With DFT-r2SCAN, we obtain for Sc3Sb2Te [P6_3/mmc] an ω_p of 2.7 eV, a root-mean-square Fermi velocity of 0.46 ×10⁶ m/s, a total DOS at the Fermi level (both spins) of 0.35 per eV per atom, an electron-phonon coupling parameter λ_ep of 0.15, a λ_tr of 0.18 and a phonon energy at which the cumulative transport electron-phonon coupling reaches half its total of 23 meV.